First-principles data

Hf_Y in YWN3 in P2_1/m (1 out of 8) was studied in HSE06 hybrid DFT, where its calculated ε(lowest unoccupied) − ε(highest occupied) equals 0.000 eV. Within AM05, La_Ca in Ca2Ni4InSb3 in C222 (1 out of 6) is found to have a DOS near E_F (about ±0.4 eV) of 0.582 states/eV per atom. P_B in W2B in I4/mcm (1 out of 8) was studied in DFT-LDA, where its DOS near E_F (about ±0.4 eV) equals 0.572 states/eV per atom. a (001)-oriented ScMoO4F surface in C2/m (film 14.8 angstroms in thickness) was studied in DFT (PBEsol), where its VBM depth below vacuum equals 8.9 eV. Cl substituting for O in Ba2MgB2O6 in R-3m (1 in 24) was studied in HISS, where its calculated largest energy gap near the Fermi level equals 3.412 eV, its calculated ε(lowest unoccupied) − ε(highest occupied) equals 3.334 eV, its net magnetic moment of the simulation cell (spin only) equals 1 Bohr magnetons and its largest on-site spin moment equals 0.153 Bohr magnetons. Within r2SCAN+D3(BJ)-ATM, the (100) surface of Rb2TiCl4Br2 in I4/mmm (10.7 Å film) is found to have a VBM depth below vacuum of 7.0 eV. Within r2SCAN+D4, the (100) surface of Sb4SeTe5 in Imm2 (6.5 Å film) is found to have a work function φ of 4.6 eV. Within HSE06 hybrid DFT, a (0001)-oriented D019 Co3Pt surface (film 8.2 angstroms in thickness) is found to have a net spin moment of 1.7 Bohr magnetons per atom. In_Zn (next to 4 S) in Zn3S2Se in I-4m2 (1 out of 15) was studied in N12-SX, where its calculated largest energy gap near the Fermi level equals 1.955 eV, its calculated ε(lowest unoccupied) − ε(highest occupied) equals 0.212 eV, its net magnetic moment of the simulation cell (spin only) equals 0.990 Bohr magnetons and its largest on-site spin moment equals 0.300 Bohr magnetons. Within DFT (PBEsol), CaAu2GeS2Se2 in C2 is found to have a hole conductivity effective mass (directional harmonic mean) of 0.570 m₀. Within HSEsol+SOC, a (001)-oriented orthorhombic TlO4Cl surface in Pnma (film 3.7 angstroms in thickness) is found to have a VBM depth below vacuum of 8.4 eV. Within DFT (PBEsol), Ti_W× (site 1 of 3) in Hf3Ti2W3C4 in P3m1 (48 atoms per supercell) is found to have a DOS near E_F (about ±0.4 eV) of 0.724 states/eV per atom.